Calculated properties

At the EAM (force field) level, a CoPt2Cu4(010) slab (space group Immm, orthorhombic) (d_slab = 7.2 Å) shows a surface formation energy of 2.16 J m-2.

At the PET-MAD-S 1.6 (machine-learned potential) level, a HfAgZn(11-20) slab (space group P-6m2, hexagonal) (d_slab = 4.5 Å) shows a surface formation energy of 1.50 J m-2.

According to r2SCAN meta-GGA, the (010) surface of Sr2ScNbO6 (space group P21/c) (11.4 Å film) has a surface formation energy of 1.32 J m-2.

According to EAM (force field), a Pt2NiCu3(100) slab (space group C2/m, monoclinic) (d_slab = 7.8 Å) has a surface formation energy of 2.53 J m-2.

According to MACE-MPA-0 (machine-learned potential), a LaIn6(101) slab (space group P4/nbm, tetragonal) (d_slab = 7.8 Å) has a surface formation energy of 0.46 J m-2.

According to BEEF-vdW, a BeZn2SeTe2(11-20) slab (space group P3m1, trigonal) (d_slab = 8.2 Å) (remark: doubtful: it includes the strain energy of another functional's geometry) has a surface formation energy of 0.29 J m-2.

At the CHGNet 0.3.0 (machine-learned potential) level, the (110) surface of Gd2AgZn (space group P4/mmm) (5.1 Å film) shows a surface formation energy of 0.57 J m-2.

According to GGA-PBEsol, a Co2PtSi2(100) slab (space group P4/mbm, tetragonal) (d_slab = 16.5 Å) (remark: doubtful: a missing or small moment may come from starting with too little spin, or none) has a surface formation energy of 2.27 J m-2.